{"formula": "bare Cu(111) slab", "case": "tetrakis(dimethylamido)hafnium adsorbed on a full inhibitor layer of 1-hexyne (bound by BuCCH → C6H9* + ½ H2; 6.1 per nm²), 10 Pa gas pressure, 1.48 nm² cell", "xc": "transition-state theory on optB88-vdW//r²SCAN+rVV10", "remark": "not checked against measurements; with estimated vibrations", "log10 θ_mol,eq (fractional, non-reactive) at 250 °C": -9.9}
{"formula": "supported Ir6 cluster on CH3-modified SiO2(101) (α-cristobalite phase, Si-CH3 density 4.9 nm⁻²)", "case": "most stable structure that is 3D or stands on the surface", "xc": "r²SCAN+rVV10", "d_min(Ir-Ir) in the cluster [Å]": 2.30, "distance to the nearest surface H atom [Å]": 1.87, "Bader net charge on the supported cluster (positive = electron-deficient) [e]": -0.03, "net Hirshfeld spin moment of the cluster [μB]": 5.6, "E_adh (vs. isolated cluster at its as-adsorbed geometry, positive if bound) [eV]": 1.31}
{"formula": "monoclinic (P21/c) Hf0.5Zr0.5O2 with Sc on 12.5% of the cation sites and Ta on 12.5% of the cation sites", "case": "stress-free, one quasi-random Hf12Zr12Sc4Ta4O64 cell", "xc": "DFT (r2SCAN)", "remark": "not checked against measurements", "short lattice constant of the pseudocubic cell [Å]": 5.105, "bpc (apc ≤ bpc ≤ cpc) [Å]": 5.176, "longest pseudocubic lattice parameter [Å]": 5.286}
{"formula": "a-InGaZnO4 (cooling rate 3 K/ps)", "case": "O atom (of a hydroxyl; neighbours Zn at 1.94 Å (which has 4 O), In at 2.11 Å (5 O); H at 0.990 Å; 0.99 Å from the defect) at interstitial H (charge +1; as a hydroxyl; nearest metals Zn at 2.5 Å, In at 2.6 Å, Ga at 2.9 Å, Zn at 2.9 Å and Zn at 3.1 Å), broadened by 1 eV, energy scale aligned to the experimental peak of ZnO", "xc": "LAK with a full core hole on r²SCAN geometries", "remark": "not checked against measurements; a learned potential made the glass; includes a lasting rearrangement of the glass", "peak absorption cross section at the oxygen K edge (1st peak out of 3) [Mb]": 0.78, "O K-edge XAS peak cross-section (peak 2 of 3) [Mb]": 1.31, "O K-edge XANES peak cross-section (peak 3 of 3) [Mb]": 0.71}
{"formula": "β-gallium oxide", "case": "N–vacancy defect pair (NO–VO), charge 0, spin 1/2, on the O site with 3 Ga at a mean 1.91 Å and the O site with 4 Ga at a mean 2.01 Å, about Cs symmetry, nucleus: O with 3 Ga at 1.84 to 1.96 Å, 3.52 Å from the atom with the most spin, mean of 2 alike", "xc": "DD-PBE0 on HSE06 geometries", "remark": "this charge is never the stable one", "¹⁷O Fermi contact term [MHz]": -12.1, "¹⁷O anisotropic HFCC A_aniso (A∥ = A_iso + 2A_aniso) [MHz]": -1.81, "CQ(¹⁷O) [MHz]": 5.90, "spin-up minus spin-down electron count in the atom's Voronoi cell [electrons]": 0.015}
{"formula": "reaction CoCp(CO)* → Co(Cp)* + CO* on Si-terminated CoSi2(111)", "xc": "optB88-vdW//rev-vdW-DF2", "remark": "the same calculation in rev-vdW-DF2 missed its lab check", "Ea from the adsorbed reactant [eV]": 0.50}
{"formula": "near-interface N vacancy in Si4O5N2/Si(001)", "case": "layer: amorphous Si4O5N2, distance from interface 1: 1.7 Å, bonded atoms: 3 Si", "xc": "hybrid DFT (HSE06)", "remark": "one site in one model; shallow levels aren't counted", "q(EF = E_VBM), Si [e]": 1, "charge state of lowest formation energy at the Si conduction band minimum [e]": -1}
{"formula": "gas-phase reaction Si(NMe2)4 → SiH(NMe2)3 + MeN=CH2", "xc": "transition-state theory on PBE0-D3(BJ)", "remark": "not checked against measurements", "log10 of the high-pressure-limit rate constant in s⁻¹ at 200 °C": -23.0, "log10 of the high-pressure-limit rate constant in s⁻¹ at 300 °C": -16.7, "log10 of the high-pressure-limit rate constant in s⁻¹ at 400 °C": -12.2}
{"formula": "NEt3 adsorbed on Ru(0001), with a full layer of H in fcc hollows", "case": "molecular adsorbate, areal density 0.99 nm⁻²", "xc": "r²SCAN+rVV10", "remark": "at best metastable, as a reacted form is lower in r2SCAN+rVV10", "shortest non-bonded adsorbate H to surface Ru distance [Å]": 2.87, "largest Δr(C–H) upon adsorption [Å]": -0.013, "largest change in C-C bond length on adsorption [Å]": 0.010}
{"formula": "removal of SH from gaseous Ge(SH)3 to leave Ge(SH)2", "xc": "CCSD(T)//ωB97X-D3(BJ)", "remark": "not checked against measurements", "energy required to break the bond at T = 0 K [eV]": 1.29}
{"formula": "bare amorphous HfO2", "case": "etch step PF3(g) → F (on 1 Hf) + PF2 (on 1 O) (PF3 breaking its P-F bond), 1.19 nm² cell", "xc": "transition-state theory on ωB97M-V//r²SCAN+rVV10", "remark": "not checked against measurements; a lower path may exist; one patch of a glass that a learned potential made", "base-10 logarithm of the forward rate constant in s⁻¹ at 25 °C, with the adsorbed state as the initial state": 10.0, "base-10 logarithm of the forward rate constant in s⁻¹ at 250 °C, with the adsorbed state as the initial state": 11.0, "base-10 logarithm of the forward rate constant in s⁻¹ at 600 °C, with the adsorbed state as the initial state": 11.5}
{"formula": "mono-Cl-terminated Si(100)-(2×1) (one Cl bonded to each dimer atom)", "case": "etch step (*Ge)(*Si)SiCl2 + Cl2(g) → (*Si)SiCl3 + *GeCl (Cl2 breaking the Si-Ge back bond; once the site has reacted with 1 Cl2; Ge in place of one of the site's Si neighbours), in-plane supercell area: 1.18 nm2", "xc": "transition-state theory on HSE06-D3(BJ)//r²SCAN+rVV10", "remark": "r2SCAN+rVV10 missed its lab check on barriers; a lower path may exist; includes the strain of a crowded layer", "base-10 logarithm of the forward rate per unoccupied site in s⁻¹, from the gas at 1 Torr, 25 °C": -5.1, "base-10 logarithm of the forward rate per unoccupied site in s⁻¹, from the gas at 1 Torr, 250 °C": -1.8, "base-10 logarithm of the forward rate per unoccupied site in s⁻¹, from the gas at 1 Torr, 600 °C": 0.0, "base-10 logarithm of the forward rate constant in s⁻¹ at 25 °C, with the adsorbed state as the initial state": 1.8, "base-10 logarithm of the forward rate constant in s⁻¹ at 250 °C, with the adsorbed state as the initial state": 6.0}